First-principles data

r2SCAN, against HSE06's band edges run on wurtzite-derived zinc titanium nitride, substitutional C on the N site (C_N) finished: defect capture barrier Eb (classical) = 2.66 eV